First-principles data

Formula & Case & Functional & Remark & IR band intensity per simulation cell (electric field along the surface normal) [km/mol] \\
\hline
α-cristobalite SiO2(101) surface with 4.9 single silanol groups per nm² & band of the Si-O stretch of OH bonded to Si (mixed with the bend of OH bonded to Si; motion of the slab's own bonds; 2 modes per cell) at the reacting site after the step O-Mo(NMe2)3* → O-MoH(NMe2)2* + MeN=CH2 (earlier: Mo(NMe2)4 binds at O-H and loses NMe2 as HNMe2), 1.6 nm² cell & DFT-PBEsol & not checked against measurements; the product may have lower forms & 76 \\